| crystal | space group | system | functional | result | measured |
|---|---|---|---|---|---|
| A15 SnTa3 | - | - | r2SCAN+rVV10 | enthalpy of formation -0.10 eV per atom | - |
| ordered Hf0.5Zr0.5C(10-10) surface | R-3m | 4.7 Å film | r2SCAN | DOS within ~0.2 eV of EF 0.825 states/eV per atom | - |
| β-HGaO2 | - | Mg_Ga defect, 1 in 8 | r2SCAN | substitution energy 0.48 eV | - |
| wurtzite magnesium monoxide(10-10) surface | - | 8.6 Å film | MACE-MPA-0 (machine-learned potential) | E_surf 1.30 J/m2 | MgO (Fm-3m): mean surface energy 1 J/m² (298 K, in vacuum) |